LDA (VWN) predicts that Ti3Cu in Pm-3n (remark: doubtful: the average over energy may be far from the value at the Fermi level itself, and can even change the other way) has a density of states within about 0.2 eV of the Fermi level of 1.326 states/eV per atom. PBEsol predicts that I2 K1 N2 Sc1 in P4/mbm has a formation energy of -1.03 eV per atom.